Computed values

1. gas-phase ion-pair formation e⁻ + Te(NH2)(NEtMe) → Te(NEtMe)⁺ + NH2⁻ + e⁻: CCSD(T)//ωB97X-D3(BJ) (remark: not checked against measurements; a ground state's spin is unsure) thermochemical reaction threshold ΔE(0 K) 8.77 eV
2. bare Al(111), surface Al atom (bonded to 9 Al, and to C of the adsorbate; 0.1 Å above the adsorbate-free surface's top heavy atom; one of 3 alike) beside reacted CF2 (split into CF (on Al) and F (on Al)), coverage 0.91 per nm²: PBEsol ΔSCF on r²SCAN+rVV10 geometries (remark: its lab check passed, but had no case like this; other products may be lower) Al 2p3/2 core-level binding energy relative to E_F (calibrated against one experimental peak) 72.57 eV, E_B(Al 2p3/2) − E_B(substrate Al 2p3/2) -0.08 eV
3. amorphous InGaZnO4 quenched at 3 K/ps, O atom (bonded to 1 In, 1 Ga and 2 Zn at 1.88 to 2.29 Å), defect-free, quenched sample 5: r2SCAN (remark: such values missed their lab check; a learned potential made the glass) ¹⁷O quadrupole coupling constant (C_Q) -2.34 MHz, electric field gradient asymmetry parameter 0.65
4. 4H-SiC, nitrogen–hydrogen complex (N_{i}–H_{i}), 4H polytype, charge 0, Cs symmetry, local vibrational mode: the 5th highest of 8: r2SCAN proportion of the vibrational mode's kinetic energy localised on the nitrogen of the defect 0.68, greater of the fractional contributions to the mode kinetic energy from the 2 Si neighbours 1.69 Å away from the N of the defect 0.11, kinetic energy fraction of the mode localized on the smaller contributor of the 2 Si neighbors at 1.69 Å from the defect N 0.07, proportion of the vibrational mode's kinetic energy localised on the hydrogen of the defect 0.05, mode KE fraction on one C (1.09 Å from defect H) 0.04, angle of the mode eigenvector to the crystallographic c axis at the defect's nitrogen atom 22 degrees
5. adsorbed Cl atom on Si-precovered Mo(110), Si precoverage 14.3 × 10¹⁴ cm⁻², 1.12 nm² cell: optB88-vdW//rev-vdW-DF2 (remark: the same calculation in rev-vdW-DF2 missed its lab check on clean surfaces) adsorption energy E_ads (negative = bound) -3.30 eV, change in E_ads with respect to the pristine surface (positive = less strongly bound) 1.07 eV
6. the gas-phase dissociation SnMe3(NHMe)⁺ → SnMe2(NHMe)⁺ + CH3: ωB97M-V//ωB97X-D3(BJ) (remark: not checked against measurements) dissociation energy at 0 K 1.47 eV
7. a-SiO2 with 1.4 free OH/nm², one impact of a neutral 50 eV Ar atom, incident at 75° from the normal, on a line that passes 1.57 Å from O 0.6 Å below the top and 1.87 Å from O 0.4 Å below the top, slab at 0 K, depths below the host's highest atom, negative above it: r²SCAN molecular dynamics (remark: one trajectory, not a mean; a learned potential made the glass) projectile KE after 0.8 fs 50.01 eV, projectile KE after 5 fs 49.99 eV, projectile KE after 9.2 fs 49.96 eV, projectile KE after 13.4 fs 49.69 eV, projectile KE after 17.6 fs 48.28 eV, projectile KE after 21.9 fs 44.66 eV
8. am-HfO2 with a surface OH concentration of 6.7 per nm², F atom (bonded to W) of intact adsorbed WF6, coverage 0.84 per nm²: r²SCAN ΔSCF on r²SCAN+rVV10 geometries (remark: not checked against measurements; one small patch, and a learned potential made the glass; partly dissociated, with a bond stretched by over 18%; a bond of the surface opens) F 1s binding energy shift relative to F bonded to W in gas-phase WF6 -4.25 eV, initial-state term of ΔE_B(F 1s) relative to F attached to W in WF6 gas -3.02 eV, screening contribution to the F 1s binding energy shift with respect to F bound to W in gaseous WF6 -1.23 eV
9. Ga-doped polar orthorhombic Hf0.5Zr0.5O2 (Pca2₁) with Ga on 6.25% of cation sites and charge-compensating vacancies on 1.56% of O sites, clamped to the polar phase's (001) plane at -3% biaxial strain, in its own lowest orientation, one quasi-random Hf15Zr15Ga2O63 cell: r²SCAN+rVV10 (remark: not checked against measurements) shortest pseudocubic lattice parameter 4.876 Å, intermediate axis length of the pseudocubic unit cell 5.086 Å, longest pseudocubic axis 5.301 Å
10. reaction MoH2Cp2* + H* → MoH2(Cp)* + CpH* on Si-terminated Mo3Si(110): harmonic transition-state theory on rev-vdW-DF2 (remark: this method missed its lab check on barriers; the saddle is only one stage's, and another may be higher; DFT didn't follow the whole path) log10 of the site-normalized forward rate constant in s⁻¹ at unit coverages, 200 °C 7.2, log10 of the site-normalized forward rate constant in s⁻¹ at unit coverages, 300 °C 8.3, log10 of the site-normalized forward rate constant in s⁻¹ at unit coverages, 400 °C 9.0, log10(k_rev/s⁻¹) at 300 °C, per site at unit coverages -4.9
11. the aqueous cleavage of the Ge-Si bond of GeH2(SiH3)-SiH3 (a cluster model of SiGe) by water (helped by F⁻), 3 further explicit waters, etchant at 1 mol/L, direct path with no adduct: ωB97M-V/C-PCM//B3LYP-D4 (remark: this method missed its lab check; the change with temperature is unreliable; rough, as its top isn't a saddle; ωB97M-V's barriers for Ge and SiGe are far above those from measured etch rates) log10 of the Eyring rate constant per bond (s⁻¹) at 80 °C and 1 M etchant -13.3
12. surface reaction H2(ads) + Cl(ads) → HCl(ads) + H(ads) on Ni-terminated δ-Ni2Si(100) (lattice parameters b < a < c): r²SCAN+rVV10//rev-vdW-DF2 (remark: the same calculation in rev-vdW-DF2 missed its lab check; only an estimate, as no saddle converged) barrier height from the separately adsorbed reactants 1.24 eV